| Formula | Symmetry | Case | Theory | Remark | Result |
|---|---|---|---|---|---|
| OH/H-terminated Ge(100)-(2×1), one of each per dimer, with all OH groups on the same side of the dimer row | - | reaction O-H* + SiCl4 → O-SiCl3* + HCl (first ligand exchange), 1.28 nm² cell | r²SCAN+rVV10 | - | length of the new Si-O bond in the product 1.59 Å |
| HF2⁻-mediated Zr–O bond cleavage in the Zr(OSiH3)2(OH)-OSiH3 cluster model of zirconium silicate in aqueous solution | - | 3 further explicit waters, etchant at 1 mol/L, a path on which the metal first binds the new group | ωB97M-V/C-PCM//B3LYP-D4 | this method missed its lab check; another path, with a much lower barrier, may be taken instead; the metal has fewer neighbors than in many solids, so may react far more easily than its film; the metal may hold too few waters; ωB97M-V's barriers on metals are below measured ones; forms with a further bridge, which can be much lower, were left out | Gibbs energy barrier at 25 °C (largest rise from the reactants or any minimum reached first) 70.1 kJ/mol; log10 of the Eyring rate per bond in s⁻¹ (25 °C, 1 mol/L of etchant) 0.5 |
| beta-Ga2O3 | - | Mo_Ga defect, charge +1, spin 1, on the Ga site with 6 O at a mean 2.00 Å, about C1 symmetry, nucleus: Ga with 4 O at 1.83 to 1.85 Å, 3.38 Å from the atom with the most spin | HSE06 | the isotropic part lacks core polarization | isotropic ⁶⁹Ga hyperfine coupling a 29.7 MHz; axial ⁶⁹Ga hyperfine coupling b (A∥ = a + 2b) 1.50 MHz |
| COH(a) → OH(a) + C(a) on the iridium (100) surface | - | - | harmonic transition-state theory on RPBE//rev-vdW-DF2 | - | log10 of the forward rate constant in s⁻¹ (200 °C) -1.9; log10 of the forward rate constant in s⁻¹ (300 °C) 0.6; log10 of the forward rate constant in s⁻¹ (400 °C) 2.4; log10 of the backward rate constant in s⁻¹ (300 °C, per site at unit coverages) 0.8 |
| a single Co adatom on Cu(111) with Mg in a quarter of its top layer | - | - | transition-state theory on RPBE with r²SCAN+rVV10's prefactor | not checked against measurements; the added element's arrangement is assumed | rate per path of hopping in the easiest direction (25 °C) 180 s⁻¹; rate per path of hopping in the easiest direction (100 °C) 22000 s⁻¹; rate per path of hopping in the easiest direction (250 °C) 5.6e+06 s⁻¹; rate per path of hopping in the easiest direction (400 °C) 1.2e+08 s⁻¹ |
| SiHI2–H bond-breaking step SiH2I2* → SiHI2* + H* on Si-terminated t-MoSi2(112) with 1.8 C6H6 nm⁻² preadsorbed | - | 1.65 nm² cell | r²SCAN+rVV10//rev-vdW-DF2 | the same calculation in rev-vdW-DF2 missed its lab check on clean surfaces' barriers; the clean surface was searched harder than the layer; the clean surface's cell may differ in width | energy of the transition state less that on the clean surface, both relative to the gas 0.02 eV |
| Ti at the coincidence interface of Mo(110) with Ti(0001) | - | one solute atom per 1.05 nm², matched at 15:14 surface cells, rotated by 0.4°, Ti strained by 1.4% and -0.6% | PBEsol | the same calculation in r2SCAN missed its lab check; an idealized interface, with no sites tried inside the Ti; the partner has distorted; a lower, rearranged form isn't counted | Rice-Wang change in the work of separation per solute atom (negative if embrittling) (solute on the Mo fracture surface) -0.26 eV |
| monoclinic P21/c HfO2 co-doped with La (6.25%) and W (3.12%) on the cation sublattice | - | stress-free, one quasi-random Hf29La2WO64 cell | r²SCAN+rVV10 | not checked against measurements | mean optical permittivity 4.66 |
| a-Al2O3/a-SiO2 stack | - | O atom (bonded to 3 Al at 1.76 to 1.81 Å; 3.2 Å from the defect's centre; 0.3 Å into the amorphous Al2O3 from the interface) at interstitial H (charge +1; 1.5 Å into the amorphous SiO2 from the interface) in a stack | PBEsol ΔSCF on HSE06 geometries | atoms' shifts narrowly missed their lab check; one small model of the interface; includes a wider rearrangement of the stack; not converged with the cell's size | core-level O 1s binding-energy shift (relative to the same atom without the defect) 0.12 eV; initial-state part of the O 1s shift (relative to the same atom without the defect) 0.09 eV |
| amorphous In-Ga-Zn oxide (In:Ga:Zn = 3:2:1) | - | O atom (bonded to 3 In at 2.06 to 2.23 Å), defect-free, quenched sample 8 | r²SCAN with semicore states | such values missed their lab check; a learned potential made the glass | quadrupole coupling C_Q of ¹⁷O 5.85 MHz |
| hexagonal GaN | - | Mn_Ga–V_N complex, charge +2, spin 3/2, about Cs symmetry, nucleus: N with 1 Mn at 1.91 Å and 3 Ga at 1.98 to 1.99 Å, 1.91 Å from the atom with the most spin | r²SCAN on HSE06 geometries | may be spin-contaminated | quadrupole coupling eQVzz/h of ¹⁴N 0.95 MHz; net spin on the atom (in its Voronoi cell) -0.048 electrons |
| ScCp3 adsorbed on Al/Sc-terminated Al3Sc(111) precovered with 10.3 Sc per nm² | - | 2.03 nm² cell | rev-vdW-DF2 | this method missed its lab check on clean surfaces; an adsorbed state may be short-lived; it may split as it lands; it binds differently on the clean surface | change in adsorption energy from the clean surface (positive if weaker) -2.58 eV |
| amorphous In2O3 | - | O atom (bonded to 3 In; 2.69 Å from the defect) at an O vacancy holding one H (charge +1; as H on metal; the missing O was bonded to 4 In; nearest metals In at 2.3 Å, In at 2.4 Å, In at 2.5 Å, In at 2.5 Å and In at 3.0 Å) | r²SCAN | not checked against measurements; a learned potential made the glass; without the cell's charged background, about 0.2 eV higher per unit of positive charge; with the core hole its sign may differ | initial-state O 1s binding-energy shift (relative to its element's mean in the defect-free film) -0.09 eV; initial-state O 1s binding-energy shift (relative to the same atom without the defect) -0.22 eV |
| the transition state of the gas-phase protolysis WHF5 + H2 → WH2F4 + HF | - | singlet path | ωB97X-D3(BJ) | - | magnitude of the imaginary frequency 998 cm-1; W-H distance (additional bond between the two reactants) 1.96 Å; W-H Mayer bond order (additional bond between the two reactants) 0.22; total Hirshfeld charge on the first reactant's atoms -0.11 e |
| the aqueous oxidation of the Si-Si bond of SiF3-SiH(SiH3)2 (a cluster model of silicon) by H2O2 | - | 3 further explicit waters, etchant at 1 mol/L, multistep oxidation | ωB97M-V/SMD//B3LYP-D4 | this method missed its lab check | electronic energy of the reactant complex relative to the separated reactants -28.7 kJ/mol; electronic energy of the first transition state relative to the separated reactants (Si-O forms and H transfer) -19.9 kJ/mol; electronic energy of the intermediate relative to the separated reactants (adduct) -33.6 kJ/mol; electronic energy of the second transition state relative to the separated reactants (Si-O forms, Si-Si breaks, O-O breaks and H transfer) -0.8 kJ/mol; electronic energy of the product complex relative to the separated reactants -571.0 kJ/mol |
| zb-AlN:Sr,Ge with Sr on 4.17% and Ge on 4.17% of cation sites | - | stress-free, one quasi-random Al44Sr2Ge2N48 cell | HSE06 on r²SCAN+rVV10 geometries | not checked against measurements | highest filled level relative to the wurtzite phase's (aligned at the anions) 0.69 eV; lowest empty level relative to the wurtzite phase's (aligned at the anions) -0.77 eV |
| unmodified RuAl (110) surface | - | ordered monolayer of the phosphonic acid C12H27O3P (R-PO(OH)2 → RPO3H* + ½ H2, R = dodecyl), 3.99 molecules per nm², 1 per cell | rev-vdW-DF2 | this kind of calculation missed its lab check; r2SCAN+rVV10's magnetism here may be an artefact; such changes were mostly too negative | change in work function on coating -1.78 eV |
| Ir-segregated Mo(001)/TiN(001) coincidence interface | - | substituting for Mo 3.1 Å from the interface plane, one solute atom per 0.79 nm², matched at 8:9 surface cells, rotated by 45°, TiN strained by -0.7% and -0.7% | r²SCAN | not checked against measurements; an idealized interface, with no sites tried inside the TiN | segregation energy from a substitutional site in bulk Mo (negative if bound) -1.30 eV |
| reaction Cu(dmap)2* → Cu(dmap)* + dmap* on Al-terminated θ-CuAl2(001) precovered with 15.9 Al per nm² | - | 1.83 nm² cell, dmap: 1-dimethylamino-2-propoxide | optB88-vdW//rev-vdW-DF2 | the same calculation in rev-vdW-DF2 missed its lab check on clean surfaces' barriers; the surface itself rearranges; the clean surface was searched harder than the layer; it binds differently on the clean surface; the clean surface's value is doubtful | energy of the transition state less that on the clean surface, both relative to the gas 0.38 eV |
| H_i defect in amorphous In-Ga-Zn oxide, cation ratio In:Ga:Zn = 10:1:1 | - | 177-atom sample no. 2 | r²SCAN + transition-state theory | a learned potential made the glass; not checked against measurements | ratio of the proton's diffusivity to the deuteron's (at 100 °C) 1.6; ratio of the proton's diffusivity to the deuteron's (at 200 °C) 1.6; ratio of the proton's diffusivity to the deuteron's (at 300 °C) 1.5; ratio of the proton's diffusivity to the deuteron's (at 400 °C) 1.5 |
| hydroxylated α-Al2O3(0001), with 15.3 bridging OH per nm² | - | band of the bend of OH bonded to two Al (the highest in wavenumber of 3 such; 3 modes per cell) at the reacting site before the step O-H* + Si(nPr)Cl3 → O-Si(nPr)Cl2* + HCl, 1.4 nm² cell | rev-vdW-DF2 | such values missed their lab check in r2SCAN+rVV10 | harmonic wavenumber (intensity-weighted mean) 909 cm-1 |
| diamond cubic Si | Fd-3m | Zn on Si's site next to interstitial Cr, charge +1, spin 3/2, about C3v symmetry, nucleus: Si with 4 Si at 2.35 to 2.36 Å, 4.7 Å from the atom with the most spin, mean of 3 alike | PBEsol on HSE06 geometries | may be spin-contaminated | net spin on the atom (in its Voronoi cell) 0.005 electrons |
| InGaZnO4 quenched into the amorphous state at 3 K ps⁻¹ | - | In atom (neighbours O at 2.06, 2.14, 2.17, 2.25, 2.27 and 2.37 Å; nearest metal Zn at 2.96 Å; 5.86 Å from the defect) at an O vacancy holding one H (charge 0; as H on metal; the missing O was bonded to 3 Ga; nearest metals Ga at 1.7 Å, Ga at 1.9 Å, Ga at 2.2 Å, Ga at 3.0 Å and Zn at 3.4 Å) | LAK on r²SCAN geometries | a learned potential made the glass; this form is never the stable one in HSE06 | net s spin on the atom (in its PAW sphere) 0.001 electrons; net p spin on the atom (in its PAW sphere) 0.002 electrons; net d spin on the atom (in its PAW sphere) 0.001 electrons |
| monoclinic HfO2(001) after fluorination, with 7.6 F atoms/nm² in bridge sites | - | surface Hf atom (bonded to 5 O and 2 F, and to F of the adsorbate; 1.4 Å below the adsorbate-free surface's top heavy atom) beside intact adsorbed BF3, coverage 0.95 per nm² | PBEsol ΔSCF on r²SCAN+rVV10 geometries | its lab check passed, but had no case like this; one of several forms of this termination; the surface is metastable, as it has a lower form; its calibration, in a metal, may not carry over; less sure for a transition metal in a compound | core-level Hf 4f7/2 binding energy (from the vacuum level of the adsorbate-free surface, calibrated to one measured line) 22.83 eV |